DFT results

When orthorhombic Sc6AlN7 (Immm, orthorhombic) is calculated with r²SCAN+rVV10, the harmonic average of the effective mass of holes over crystal directions is 0.370 m_e.

When Al6P3As2Sb (Pmm2) is calculated with r2SCAN meta-GGA (remark: doubtful), the harmonic average of the effective mass of holes over crystal directions is 0.388 m_e.

We ran BLYP on tetragonal MgCdZn2S4 (I-42m, tetragonal) and found that its harmonic average of the effective mass of holes over crystal directions is 0.442 m_e and its maximum zone-centre phonon frequency ω_max of the modelled cell is 350.1 cm⁻¹.

When orthorhombic Mg2CdHgSSe3 (Amm2, orthorhombic) is calculated with LAK, the harmonic average of the effective mass of holes over crystal directions is 0.421 m_e and the formation energy referenced to the Amm2 phases of Cd3HgSSe3 and Mg3HgSSe3 is -1.051 meV per atom.

We ran GGA-PBEsol on monoclinic ScSb2Se2S2Br (C2/m, monoclinic) and found that its harmonic average of the effective mass of holes over crystal directions is 0.436 m_e, its VRH shear modulus G is 20.58 GPa, its polycrystalline Young's modulus (Hill) is 51.14 GPa, its maximum zone-centre phonon frequency ω_max of the modelled cell is 285.7 cm⁻¹, its formation energy referenced to the C2/m phases of ScSb2S4Br and ScSb2Se4Br is -12.81 meV per atom and its Hill-averaged Poisson ratio is 0.242.

We ran r2SCAN meta-GGA on orthorhombic ordered Sc0.5In0.5N (Amm2, orthorhombic) and found that its harmonic average of the effective mass of holes over crystal directions is 0.679 m_e.

We ran TASK on triclinic NaCuHgGeSSe3 (P1, triclinic) and found that its harmonic average of the effective mass of holes over crystal directions is 0.571 m_e.

When monoclinic Zn3STe2 (Cc, monoclinic) is calculated with r²SCAN+D4, the harmonic average of the effective mass of holes over crystal directions is 0.320 m_e.

We ran GGA-PBEsol on tetragonal Sc2InGa2N5 (I4mm, tetragonal) and found that its harmonic average of the effective mass of holes over crystal directions is 0.604 m_e.

When tetragonal BeCd3Se4 (I-42m, tetragonal) is calculated with LAK, the harmonic average of the effective mass of holes over crystal directions is 0.352 m_e.

When YTlSe3 (R3m) is calculated with rev-vdW-DF2, the harmonic average of the effective mass of holes over crystal directions is 0.490 m_e, the VRH shear modulus G is 15.20 GPa, the polycrystalline Young's modulus (Hill) is 39.72 GPa, the elastic stiffness coefficient c11 is 66.73 GPa and the elastic stiffness coefficient c12 is 27.08 GPa.

When monoclinic InGa2BAs4 (Cm, monoclinic) is calculated with r²SCAN+D3(BJ)-ATM+SOC (remark: doubtful: the gap is so narrow that the bands may be inverted), the harmonic average of the effective mass of holes over crystal directions is 0.080 m_e.

When trigonal BaSrAl2Ga2O8 (P-3, trigonal) is calculated with r2SCAN meta-GGA (remark: doubtful), the harmonic average of the effective mass of holes over crystal directions is 2.355 m_e.

We ran r2SCAN meta-GGA on SnGeS2 (Cm) (remark: doubtful: it relaxed to a cell whose proportions differ from the given one's by over 8%) and found that its harmonic average of the effective mass of holes over crystal directions is 0.387 m_e.

We ran GGA-PBEsol on monoclinic BaCa2I5Br (Cm, monoclinic) (remark: doubtful) and found that its harmonic average of the effective mass of holes over crystal directions is 1.362 m_e.

We ran TASK on monoclinic Cs2SrSn2S4 (C2/m, monoclinic) and found that its harmonic average of the effective mass of holes over crystal directions is 0.894 m_e.